First-principles data

rev-vdW-DF2//r2SCAN+rVV10 predicts that the reaction O-H* + InCp → O-In* + CpH (InCp = (cyclopentadienyl)indium) on OH-terminated amorphous HfO₂ (6.7 OH nm⁻²) (surface cell area 1.19 nm²) (remark: not checked against measurements; one patch of a glass that a learned potential made) has an energy of the adsorbed products relative to the separated reactants of -0.53 eV, an overall energy change of reaction from isolated reactants to isolated products of -0.13 eV and an energy cost of desorbing the volatile by-product of 0.40 eV.
r2SCAN+rVV10 gives bis(ethylcyclopentadienyl)ruthenium adsorbed on a full inhibitor layer of (dimethylamino)trimethylsilane (bound by SiMe3(NMe2) → SiC5H14N* + ½ H2; 2.0 per nm²), less one molecule per cell, on bare Cu(100) (1.01 nm² cell) (remark: crowded by its periodic images) a d(C_ads–Cu_surf), shortest of 2.62 angstrom, a height of the precursor Ru atom above the topmost heavy atom of the undisturbed layer of -0.1 angstrom and a Q_Bader(adsorbate) of -0.06 e.
r2SCAN+rVV10 predicts that MoO2Cl2 adsorbed on a full inhibitor layer of benzoic acid (bound by PhCOOH + OH* → C7H5O2* + H2O; 3.4 per nm²), less one molecule per cell, on OH-terminated amorphous SiO₂ (4.1 OH nm⁻²) (surface cell area 1.45 nm²) (remark: one patch of a glass that a learned potential made; the slab has a lower form) has a closest Mo···O contact, Mo of the molecule to O of an inhibitor of 2.33 angstrom and a Q_Bader(adsorbate) of -0.05 e.
transition-state theory on rev-vdW-DF2//r2SCAN+rVV10 predicts that the reaction [C2H5O]* + HfCl4 → Cl* + [C2H5O]HfCl3 at a full inhibitor layer of ethanol (bound by EtOH → C2H5O* + ½ H2; 6.7 per nm²) on TiN (100), bare (A = 1.78 nm², P = 10 Pa) (remark: not checked against measurements; from a constrained structure, not a true saddle; the constraint may raise the top; with estimated vibrations) has a base-10 logarithm of the unimolecular rate constant from the adsorbed state in s⁻¹ at 250 °C of -6.3.
r2SCAN+rVV10 predicts that the reaction Ru(EtCp)(NC4H4) → Ru(NC4H4)* + EtCp* (Ru(EtCp)(NC4H4) = (ethylcyclopentadienyl)(pyrrolyl)ruthenium) on bare cubic TaN(100), distorted (1.54 nm² cell) (remark: not checked against measurements; a structure isn't fully relaxed; the ideal slab's distortion is peculiar to this cell) has a reaction energy before product desorption, relative to the separated reactants, with the surface annealed of -2.77 eV.
r2SCAN+rVV10 gives the reaction O-H* + AlMe2(OiPr) → O-AlMe2* + iPrOH (AlMe2(OiPr) = isopropoxodimethylaluminium) at a full inhibitor layer of aniline (bound by aniline + OH* → C6H6N* + H2O; 4.5 per nm²), less one molecule per cell, on amorphous Al2O3 with 7.2 OH per nm² (1.11 nm² cell) (remark: not checked against measurements; one patch of a glass that a learned potential made; the slab has a lower form; the top may be a constrained point on the way into the layer) an ETS relative to the separated reactants of 0.10 eV and an increase in TS energy caused by the inhibitor, relative to the uninhibited surface, each at its best site of 2.52 eV.
transition-state theory on r2SCAN+rVV10 predicts that bis(ethylcyclopentadienyl)ruthenium adsorbed on a full inhibitor layer of butanethiol (bound by BuSH → C4H9S* + H*; 4.4 per nm²) on bare NiSi(010), in the setting Pnma, whose b is the shortest axis (1.13 nm² cell, gas at 10 Pa) (remark: not checked against measurements; the slab has a lower form; with estimated vibrations) has a base-10 logarithm of the equilibrium fractional coverage of the intact adsorbate at 250 °C, without reactions of -7.2.
transition-state theory on optB88-vdW//r2SCAN+rVV10 gives MoCl5 adsorbed on a full inhibitor layer of butylsilane (bound by SiH3(nBu) → SiC4H11* + ½ H2; 4.7 per nm²) on clean (110) facet of W (A = 1.48 nm², P = 10 Pa) (remark: not checked against measurements; the adsorbed precursor is ionized, so this holds only at about one per cell; with estimated vibrations) a base-10 logarithm of the equilibrium fractional coverage of the intact adsorbate at 400 °C, without reactions of -3.7.
transition-state theory on r2SCAN+rVV10 predicts that the reaction MoCl5 → MoCl4* + Cl* at a full inhibitor layer of CF3C2H4SH (bound by CF3C2H4SH → C3H4SF3* + ½ H2; 5.9 per nm²) on clean (110) facet of Mo (A = 1.54 nm², P = 10 Pa) (remark: not checked against measurements; from a constrained structure, not a true saddle; the final products' energy is unknown; the top may be a constrained point on the way into the layer; with estimated vibrations) has a lg(r_net / s⁻¹) per site, competing pathways excluded, T = 250 °C of -43.9, a lg(r_net / s⁻¹) per site, competing pathways excluded, T = 400 °C of -34.4 and a lg(r_net / s⁻¹) per site, competing pathways excluded, T = 550 °C of -28.2.
transition-state theory on optB88-vdW//r2SCAN+rVV10 predicts that the reaction Ru(EtCp)2 → C14H17Ru* + H* (by C-H scission; Ru(EtCp)2 = bis(ethylcyclopentadienyl)ruthenium) at a full inhibitor layer of butylsilane (bound by SiH3(nBu) → SiC4H10* + H2; 6.3 per nm²) on clean (0001) facet of Ru (A = 1.57 nm², P = 10 Pa) (remark: not checked against measurements; a surface atom is drawn up, over an unknown barrier; from a constrained structure, not a true saddle; the final products' energy is unknown; the reference layer relaxed to a lower form; with estimated vibrations) has a lg(r_net / s⁻¹) per site, competing pathways excluded, T = 150 °C of -70.0, a lg(r_net / s⁻¹) per site, competing pathways excluded, T = 250 °C of -56.9 and a lg(r_net / s⁻¹) per site, competing pathways excluded, T = 350 °C of -48.0.
HSE06-D3(BJ)//r2SCAN+rVV10 gives the reaction O-H* + Mo(NtBu)2(NMe2)2 → O-Mo(NtBu)2(NMe2)* + HNMe2 (Mo(NtBu)2(NMe2)2 = bis(tert-butylimido)bis(dimethylamido)molybdenum) on wurtzite CoO(0001) with 5.7 bridging OH per nm² (a model of cobalt's native oxide) (1.40 nm² cell) (remark: r2SCAN+rVV10 missed its lab check on barriers) an energy barrier with respect to the adsorbed state of 0.12 eV and an ETS relative to the separated reactants of -1.52 eV.
transition-state theory on optB88-vdW//r2SCAN+rVV10 predicts that the reaction Si3H8 → Si2H5* + SiH3* on bare Si0.5Ge0.5(100), with buckled dimers (p(2×2)) (1.22 nm² cell, gas at 10 Pa) (remark: r2SCAN+rVV10 missed its lab check on sticking probabilities; a lower path may exist; one random arrangement of the alloy; with estimated vibrations) has a lg(r_net / s⁻¹) per site, competing pathways excluded, T = 150 °C of -0.3, a lg(r_net / s⁻¹) per site, competing pathways excluded, T = 250 °C of -0.5, a lg(r_net / s⁻¹) per site, competing pathways excluded, T = 350 °C of -0.6 and a lg(r_net / s⁻¹) per site, competing pathways excluded, T = 450 °C of -0.7.
transition-state theory on HSE06-D3(BJ)//r2SCAN+rVV10 predicts that the reaction O-H* + MoCl5 → O-MoCl4* + HCl at a full inhibitor layer of ethanol (bound by EtOH + OH* → C2H5O* + H2O; 4.7 per nm²), less one molecule per cell, on OH-terminated amorphous Ta₂O₅ (4.7 OH nm⁻²) (A = 1.27 nm², P = 10 Pa) (remark: not checked against measurements; a surface atom is drawn up, over an unknown barrier; from a constrained structure, not a true saddle; one patch of a glass that a learned potential made; the inhibitors move aside, over an unknown barrier; the slab has a lower form; the top may be a constrained point on the way into the layer; with estimated vibrations) has a lg(r_net / s⁻¹) per site, competing pathways excluded, T = 250 °C of 2.9, a lg(r_net / s⁻¹) per site, competing pathways excluded, T = 400 °C of 2.5 and a lg(r_net / s⁻¹) per site, competing pathways excluded, T = 550 °C of 2.2.
rev-vdW-DF2//r2SCAN+rVV10 gives the reaction Ru(EtCp)2 → C14H17Ru* + H* (by C-H scission, and then H2O leaves to the gas; Ru(EtCp)2 = bis(ethylcyclopentadienyl)ruthenium) at a full inhibitor layer of 3-hexyne (bound by hexyne + H* → C6H11*; 2.7 per nm²), less one molecule per cell, on model native oxide of Mo: a-MoO₃, 4.1 OH nm⁻² (surface cell area 1.46 nm²) (remark: not checked against measurements; one patch of a glass that a learned potential made) an energy of the adsorbed products relative to the separated reactants of -0.17 eV and an overall energy change of reaction from isolated reactants to isolated products of 0.59 eV.
transition-state theory on r2SCAN+rVV10 gives methoxo(methyl)bis(methylcyclopentadienyl)hafnium adsorbed on Si(100)-2×1 fully covered by H–Si–Si–OH dimers with the same orientation along the row (surface cell area 1.18 nm²) (remark: not checked against measurements) an Arrhenius desorption activation energy of the intact molecule at 250 °C of 0.96 eV, a log10 A (s⁻¹), molecular desorption, 250 °C of 20.2, a base-10 logarithm of the rate constant for desorption of the intact molecule in s⁻¹ at 150 °C of 8.7, a base-10 logarithm of the rate constant for desorption of the intact molecule in s⁻¹ at 250 °C of 10.9 and a base-10 logarithm of the rate constant for desorption of the intact molecule in s⁻¹ at 350 °C of 12.4.
r2SCAN+rVV10 predicts that the reaction C2H2N3* + H2O → triazole + OH* at a full inhibitor layer of 1,2,4-triazole (bound by triazole + NH2* → C2H2N3* + NH3; 3.4 per nm²) on amorphous Si3N4 with 4.3 NH2 and 4.3 NH per nm² (1.16 nm² cell) (remark: its edge-sharing tetrahedra may be unusually reactive; one patch of a glass that a learned potential made; the slab has a lower form) has a H–N bond length of the newly formed bond in the product of 1.02 angstrom and an O–Si bond length of the newly formed bond in the product of 1.65 angstrom.
optB88-vdW//r2SCAN+rVV10 predicts that the reaction [C4H9S]* + MoCl5 → Cl* + [C4H9S]MoCl4 at a full inhibitor layer of butanethiol (bound by BuSH + OH* → C4H9S* + H2O; 3.8 per nm²), less one molecule per cell, on disordered RuO₂ on Ru(0001) with an OH density of 3.8 nm⁻² (ruthenium native-oxide model) (surface cell area 1.57 nm²) (remark: not checked against measurements; from a constrained structure, not a true saddle; its electronic state is in doubt; one patch of a glass that a learned potential made; the reference layer relaxed to a lower form) has an ETS relative to the separated reactants of -1.04 eV.